At the a mean-field microkinetic model on rev-vdW-DF2 (worse than guessing on published processes) level, thermal ALD of Mo3Si on Si-terminated Mo3Si(110) from MoI4, then SiH3Cl (doses: 10 Pa for 2 s then 100 Pa for 10 s, with 5 s purges) (remark: this model missed its lab check; growth from the precursor alone may be false; some by-products' volatility is assumed; by-products leave only because the model's crowding weakens their binding; self-limited growth, off the film's composition; the amount may depend on the film's assumed reach) shows a net Mo growth per cycle at 200 °C of 20 atoms/nm² and a net Si growth per cycle at 200 °C of 40 atoms/nm².